r2SCAN+U gives La₁₄Cr₁₄O₃₉ (space group C2, monoclinic) a modulus of elasticity in shear of 85 GPa and a Young's modulus E of 219 GPa.